Calculated properties

We ran GFN1-xTB (tight binding) on Sn2PbSi5 [Pm] (remark: without LO-TO splitting) and found that its top zone-centre optical mode is 478 cm⁻¹.